Computed values

Compound & Symmetry & Case & Theory & Remark & Result \\
\hline
vacuum-separated ZrO$_{2}$ (-111) slab containing 6 cation layers and constructed from the monoclinic structure (space group P21/c) & - & with 2 H2O taken up on each face, doped with 1 Ti for Zr per 44 Å² cell, dopants in the second cation layer & r2SCAN+rVV10 & not checked against measurements & mean change on doping in the bond vectors of cation layer 1 (counted from the face near the dopants) 0.04 Å; mean change on doping in the bond vectors of cation layer 2 (counted from the face near the dopants) 0.08 Å; mean change on doping in the bond vectors of cation layer 3 (counted from the face near the dopants) 0.03 Å; mean change on doping in the bond vectors of cation layer 4 (counted from the face near the dopants) 0.01 Å; mean change on doping in the bond vectors of cation layer 5 (counted from the face near the dopants) 0.01 Å; mean change on doping in the bond vectors of cation layer 6 (counted from the face near the dopants) 0.00 Å \\
aqueous cleavage of the Si-O bond of Si(OH)2-O in the ring Si(OH)2O(SiH2O) (a cluster model of strained SiO2) by OH⁻ with N(CH3)4⁺ & - & 3 extra explicit H2O, [preassociated etchant] = 1 M, associative mechanism & LC-ωPBE-D3(BJ)/SMD//B3LYP-D4 & this method missed its lab check & Gibbs energy barrier at 25 °C (largest rise from the reactants or any minimum reached first) 31.9 kJ/mol; log10 of the Eyring rate per bond in s⁻¹ (25 °C, 1 mol/L of preassociated etchant) 7.2 \\
clean (110) surface of GaAs & - & surface Ga atom (bonded to 3 As, and to O of the adsorbate; 0.4 Å below the adsorbate-free surface's top heavy atom; one of 3 alike) beside reacted N2O (split into N2 (with no bond to the surface) and O (on Ga)), adsorbed at an areal density of 0.74/nm² & r2SCAN ΔSCF on r2SCAN+rVV10 geometries & its lab check passed, but had no case like this; its calibration, in a metal, may not carry over; other products may be lower & core-level Ga 2p3/2 binding energy (from the vacuum level of the adsorbate-free surface, calibrated to one measured line) 1121.84 eV \\
NTa & P-62m & Ge$_{\mathrm{N}}$ center, Δμ$_{i}$ ≤ 0 and vacancy E$_{f}$ ≥ 0 as the only bounds on the rich limits, no limits from other compounds & optB86b-vdW on r2SCAN geometries & not checked against measurements; may not be converged with the cell's size & solution energy (Ta-rich, Ge from bulk Ge) 4.47 eV; solution energy (N-rich, Ge from bulk Ge) 7.15 eV \\
Pd$_{2}$Si & P-62m & Sc impurity, Δμ$_{i}$ ≤ 0 and vacancy E$_{f}$ ≥ 0 as the only bounds on the rich limits, no limits from other compounds & DFT-r2SCAN & this method missed its lab check & equilibrium activation energy of diffusion by Pd vacancies, from its most stable site (Pd-rich) 4.26 eV; equilibrium activation energy of diffusion by Pd vacancies, from its most stable site (Si-rich) 1.63 eV \\
surface reaction BH$_{3}$(ads) + I(ads) → BH$_{2}$(ads) + HI(ads) on Mo(110) bearing 6.2 preadsorbed I per nm² & - & 1.12 nm² of surface per periodic cell & harmonic transition-state theory on rev-vdW-DF2 & this method missed its lab check on clean surfaces' barriers; the barrier may be too high, as the path starts above the reactants' lowest state & log10 of the forward rate constant in s⁻¹ (200 °C, per site at unit coverages) -7.1; log10 of the forward rate constant in s⁻¹ (300 °C, per site at unit coverages) -3.3; log10 of the forward rate constant in s⁻¹ (400 °C, per site at unit coverages) -0.7; log10 of the backward rate constant in s⁻¹ (300 °C, per site at unit coverages) 10.5 \\
interstitial C at the coincidence interface of Al3Sc(111) with N-terminated wurtzite AlN(000-1) & - & one solute atom per 1.16 nm², matched at 4:13 surface cells, rotated by 13.9°, AlN strained by 3.2% and 3.2% & DFT-PBEsol & not checked against measurements; an idealized interface, with no sites tried inside the AlN & segregation energy from an interstitial site in bulk Al3Sc (negative if bound) (most stable site) -1.15 eV \\
clean Ru(0001) & - & band of the symmetric Ru-Al stretch of Al bonded to three Ru (one mode per cell) at the reacting site after the step AlMe2* → AlMe* + Me* (earlier: AlMe3 monomer dissociates at its bond to Me), cell covering 1.0 square nanometres & rev-vdW-DF2 & one Me had left the Al atom beforehand, which the equation doesn't show; the product may have lower forms & mean length of the stretching bonds 2.491 Å \\
decomposition of AlI$_{3}$* to AlI$_{2}$* + I* on Al/Sc-terminated Al$_{3}$Sc(111) preloaded with 3.0 (Cp)/nm² & - & 2.03 nm² of surface per periodic cell & rev-vdW-DF2 & this method missed its lab check on clean surfaces' barriers; may include a further rebuilding of the surface; it binds differently on the clean surface; the clean surface's cell may differ in width & energy of the transition state less that on the clean surface, both relative to the gas 1.73 eV \\
interstitial F beneath the Al-terminated (110) surface of γ-TiAl & - & indices of the four-atom cell, the most weakly bound atom of an adsorbed layer of 4.4 F atoms/nm² (3 per cell), with the others left on the surface, most stable site 2.15 to 5 Å deep & r2SCAN+rVV10 on rescaled rev-vdW-DF2 geometries & the same calculation in rev-vdW-DF2 missed its lab check on pure metals; the slab may have a lower magnetic state & energy relative to F on the surface 2.63 eV \\
a 5-atom Sn cluster on bare C54-TiSi2(001) & - & unreacted with the surface & r2SCAN+rVV10 & this method missed its lab check; rests on an intact structure that is metastable against reacting with the surface; the thin slab distorts; the surface is metastable, as it has a lower form & energy of the heaped or upright form less the flat-lying form 1.40 eV \\
β-Ga$_{2}$O$_{3}$ & C2/m & Be$_{\mathrm{Ga}}$-Sn$_{\mathrm{Ga}}$ pair, net charge +1, spin state S = 1/2, lattice sites: Ga (4 × O, d$_{avg}$ = 1.84 Å) and Ga (6 × O, d$_{avg}$ = 2.00 Å), symmetry ~Cs & r2SCAN on HSE06 geometries & - & net spin on all the Be atoms -0.01 electrons; net spin on all the Ga atoms -0.02 electrons; net spin on all the O atoms 1.03 electrons; net spin on all the Sn atoms 0.00 electrons \\
second transition state in the aqueous cleavage of the Si-N bond of Si(NH2)F2-N(SiH3)2 (a cluster model of silicon nitride) by HO2⁻ (keeping its O-O bond) & - & 3 further explicit waters, etchant at 1 mol/L, associative path; at this point: 2 H transfers & ωB97M-V/SMD//B3LYP-D4 & - & Si-N Wiberg bond order (bond to the leaving group) 0.75; intrinsic atomic orbital charge on the central Si 1.89 e; intrinsic atomic orbital charge on the leaving N -1.32 e \\
(010)-oriented monoclinic HfO$_{2}$ between two (001)-oriented TiN electrodes with O added at an areal density of 7.5 nm⁻² & - & Ti atom (bonded to 5 N at 2.00 to 2.17 Å; 2.2 Å from the defect's centre; 4.5 Å into the electrode from the electrode's outer plane) at an N vacancy (4.4 Å into the electrode from the electrode's outer plane) in a stack & PBEsol ΔSCF on r2SCAN geometries & atoms' shifts narrowly missed their lab check; one small model of the interface & core-level Ti 2p3/2 binding energy (from the Fermi level, calibrated to one measured line) 455.44 eV; core-level Ti 2p binding-energy shift (relative to the mean line inside the electrode without the defect) -0.13 eV; initial-state part of the Ti 2p shift (relative to the mean line inside the electrode without the defect) -0.19 eV; final-state (screening) part of the Ti 2p shift (relative to the mean line inside the electrode without the defect) 0.06 eV \\
Si–Ge bond oxidation in SiH(OH)$_{2}$-GeH$_{3}$ (SiGe cluster model) by aqueous H$_{2}$SO$_{5}$ & - & stepwise oxidation by 1 molar preassociated etchant with 3 added explicit waters & LC-ωPBE-D3(BJ)/SMD//B3LYP-D4 & this method missed its lab check; the change with temperature is unreliable; ωB97M-V's barriers for Ge and SiGe are far above those from measured etch rates & log10 of the Eyring rate per bond in s⁻¹ (80 °C, 1 mol/L of preassociated etchant) -2.6; log10 of the Eyring rate per bond in s⁻¹ (130 °C, 1 mol/L of preassociated etchant) -1.7 \\
polar Pca2₁ phase of ZrO$_{2}$ with 3.12 cat.% Y and H on 1.56% of anion sites & - & stress-free, single Zr$_{31}$YO$_{63}$H special quasirandom structure, collective polarization reversal through the Pbcm intermediate with oxygen crossing the cation planes & HSE06 on r2SCAN+rVV10 geometries & not checked against measurements & switching barrier 160.9 meV per formula unit \\
Si (001) (2×1 phase, H-capped elsewhere) & - & band of the antisymmetric deformation of GeH3 bonded to Ge (2 modes per cell) at the reacting site after the step Ge2H6(g) → Ge2H5* + H* (at the two atoms of one dimer (bare Ge and bare Ge)), cell covering 2.4 square nanometres & DFT-PBEsol & the product may have lower forms & harmonic wavenumber (intensity-weighted mean) 835 cm-1 \\
a-InGaZnO$_{4}$ (6.9 OH/nm²) & - & band of the Al-Cl stretch of Cl bonded to Al (one mode per cell) at the reacting site after the step O-AlCl2* + H2O → O-AlCl(OH)* + HCl (earlier: AlCl3 monomer binds at O-H and loses Cl as HCl), cell covering 1.2 square nanometres & r2SCAN+rVV10 & one small patch, and a learned potential made the glass; noisy force constants; the product may have lower forms & Cartesian force constant between the bond's two atoms (along the bond) 13.2 eV/Å²; share of the named motion in the band 59 % \\
As substituting for Si at the coincidence interface of C54 TiSi2(001) with N-terminated wurtzite AlN(000-1) & - & one solute atom per 0.79 nm², matched at 4:9 surface cells, rotated by 0.1°, AlN strained by 2.5% and 1.9%, with a the shortest axis and c the longest & DFT-PBEsol & the same calculation in r2SCAN missed its lab check; an idealized interface, with no sites tried inside the AlN; the conductor would break within itself first; the fracture surfaces are metastable & Rice-Wang change in the work of separation per solute atom (negative if embrittling) (solute on the TiSi2 fracture surface) -1.08 eV \\
gas-phase dissociation BMe3(SMe2)⁻ (in loosely held pieces) → BMe2(SMe2) + CH3⁻ & - & - & ωB97M-V//ωB97X-D3(BJ) & not checked against measurements; the ion is at best metastable; a dipole-bound anion wouldn't show in this basis & dissociation energy at 0 K 3.66 eV \\
oxygen vacancy with an added fluorine atom near the interface of monoclinic HfO$_{2}$(001) deposited on amorphous SiO$_{2}$ & - & depth in a-SiO$_{2}$ = 0.6 Å, relative to interface 1 & TASK & one site in one model; a metastable level in HSE06; the same calculation in HSE06 missed its lab check & transition level above valence band of monoclinic HfO2 (+1/0) 5.03 eV \\
amorphous oxide of In and Ga in the atomic ratio 2:1 & - & In atom (bonded to 6 O; 3.76 Å from the defect) at an O vacancy (charge +2; the missing O was bonded to 1 In and 2 Ga; nearest metals Ga at 2.1 Å, In at 2.2 Å, Ga at 2.6 Å, Ga at 2.8 Å and In at 3.6 Å) & LAK on r2SCAN geometries & such values missed their lab check, which had only other elements; a learned potential made the glass; includes a lasting rearrangement of the glass & quadrupole coupling C_Q of ¹¹⁵In -195 MHz \\
Si–Ge bond oxidation in SiH$_{2}$(GeH$_{3}$)-GeH$_{3}$ (SiGe cluster model) by aqueous H$_{2}$O$_{2}$ & - & c(etchant) = 1 mol dm⁻³, one-step oxidation, no extra explicit water molecules & ωB97M-V/C-PCM//B3LYP-D4 & this method missed its lab check; ωB97M-V's barriers for Ge and SiGe are far above those from measured etch rates & Gibbs energy barrier at 25 °C (largest rise from the reactants or any minimum reached first) 173.5 kJ/mol; log10 of the Eyring rate per bond in s⁻¹ (25 °C, 1 mol/L of etchant) -17.6 \\
reaction Ni(iPr-amd)2(g) + AlH(CH3)2(g) → NiAl(s) + HiPr-amd(g) + CH3CHCH2(g) + CH3CCH(g) + CH3CN(g) + HCN(g) + 5/2 H2(g) + CH4(g) & - & HiPr-amd: N,N'-diisopropylacetamidine, iPr-amd: N,N'-diisopropylacetamidinate & RPBE//rev-vdW-DF2 & this method missed its lab check, putting depositions too far uphill & electronic reaction energy 1.32 eV; reaction free energy with each gas at 1 bar (200 °C) -3.97 eV; reaction free energy with each gas at 1 bar (300 °C) -4.91 eV; reaction free energy with each gas at 1 bar (400 °C) -5.86 eV \\